DFT results

amorphous multicomponent oxide with In, Ga and Zn cations in a mole ratio of 3:1:1, O atom (bonded to 3 In and 1 Zn; 3.28 Å from the defect) at an O vacancy holding one H (charge +1; as H on metal; the missing O was bonded to 3 In; nearest metals In at 2.0 Å, In at 2.1 Å, In at 2.2 Å, In at 3.2 Å and Ga at 3.6 Å) by LAK on r²SCAN geometries (remark: such values missed their lab check; a learned potential made the glass) => quadrupole coupling C_Q of ¹⁷O 3.28 MHz